Computed values

We ran DFT (PBEsol) on Li2BrI (space group Cm) and found that its average electron effective mass is 0.37 m0.
We ran r2SCAN+SOC on a 2D slab of TaW<sub>2</sub>SnS<sub>8</sub> (space group No. 8) (2 layers) and found that its E<sub>vac</sub> − E<sub>F</sub> is 5.9 eV.
We ran DFT (r2SCAN) on neutral V<sub>Fe</sub> (next to 4 Al, 2 Fe and 2 Ga) in Fe<sub>5</sub>GaAl<sub>2</sub> (space group No. 139) (32-atom cell, from the pure elements) (remark: doubtful: it relaxed to a cell whose proportions differ from the given one's by over 8%) and found that its ΔE<sub>f</sub> is 0.7 eV.
We ran hybrid DFT (HSE06) on neutral V<sub>N</sub> (next to 3 Al and 1 Ga) in Ga<sub>2</sub>AlN<sub>2</sub>P (space group No. 156) (24-atom cell) and found that its density of states within about 0.4 eV of the Fermi energy is 0.136 states/eV per atom.
We ran hybrid DFT (HSE06) on neutral V<sub>C</sub> in Mn<sub>2</sub>AuC (space group No. 194) (32-atom cell) and found that its density of states within about 0.4 eV of the Fermi energy is 0.326 states/eV per atom, its electron spin polarization in an energy window around E<sub>F</sub> is -29.56 %, its cell spin magnetic moment is 52.63 Bohr magnetons and its largest local magnetic moment (spin contribution) is 3.571 Bohr magnetons.
When the Ba<sub>2</sub>SrAg(11-20) surface (space group No. 160) (9.0 Å film) is calculated with DFT (PBEsol), the surface energy per unit area is 0.4 J/m².
When SrSnF<sub>6</sub> (space group No. 225) is calculated with hybrid DFT (HSE06), the unit-cell parameter a is 8.768 Å, the mass per unit volume is 3.157 g/cm^3, the mean NN distance is 2.024 Å and the minimum nearest-neighbour distance is 1.968 Å. In the lab, SrSnF6 (Fm-3m) shows a = 8.594 Å (ordered ReO3 type, cubic, form listed for 953 K and below).
We ran DFT (PBEsol) on FeCo<sub>6</sub>NiPd (space group No. 8) and found that its E<sub>form</sub> is 0.0 eV per atom.